Computed values

Calculations on a Si atom (bonded to 1 H at 1.48 Å and 3 C at 1.88 Å; bonded to the added H; 0.8 Å into the 4H-SiC from the interface at the Si face (0001) of 4H-SiC) at an O vacancy with added 2 H (charge +2; 1.3 Å into the amorphous SiO2 from the interface at the Si face (0001) of 4H-SiC) in a stack of nitrided 4H-SiC/SiO2 stack with (0001) and (000-1) interfaces with PBEsol ΔSCF on HSE06 geometries (remark: atoms' shifts narrowly missed their lab check; one small model of the interface; the frozen core made Si's shifts 12% too large in test molecules) yield a Si 2p binding energy shift with respect to the average in the interior of defect-free 4H-SiC of 0.65 eV, a silicon 2p chemical shift excluding final-state screening, referred to the average photoemission line inside the defect-free SiC (4H polytype) of 0.43 eV and a final-state (FS) part of the silicon 2p photoemission line shift from the interior average of the 4H-SiC in the absence of the defect of 0.22 eV.
Calculations on a Si atom (bonded to 3 Si at 2.35 to 2.42 Å; 3.5 Å from the defect's centre; 3.4 Å into the Si from the interface) at a Si vacancy (charge -2; 3.4 Å into the Si from the interface) in a stack of fully strained Si0.5Ge0.5 on Si(001) with PBEsol ΔSCF on HSE06 geometries (remark: atoms' shifts narrowly missed their lab check; one small model of the interface; the frozen core made Si's shifts 12% too large in test molecules; includes this model's interface dipole) yield a ΔBE(Si 2p) vs. the interior average of defect-free Si0.5Ge0.5 of -0.76 eV, an initial-state Si 2p CLS vs. the mean line of the defect-free Si0.5Ge0.5 interior of -0.63 eV and a contribution of final-state effects to the silicon 2p XPS peak shift from the mean position inside the Si0.5Ge0.5 without the defect of -0.13 eV.
Calculations on a Si atom (bonded to 1 O at 1.62 Å and 3 Si at 2.33 to 2.35 Å; bonded to the added O; 2.8 Å into the Si from the Si/SiO2 interface at the channel's upper face) at interstitial O (charge 0; 3.5 Å into the Si from the Si/SiO2 interface at the channel's upper face) in a stack of HfO2/SiO2/Si(001) with PBEsol ΔSCF on HSE06 geometries (remark: atoms' shifts narrowly missed their lab check; one small model of the interface; the frozen core made Si's shifts 12% too large in test molecules) yield a Si 2p core-level shift relative to the mean binding energy inside defect-free Si of 0.71 eV, an initial-state contribution to the Si 2p core-level shift relative to the mean line position inside the defect-free Si of 0.36 eV and a final-state contribution to the Si 2p core-level shift relative to the mean line inside defect-free Si of 0.35 eV.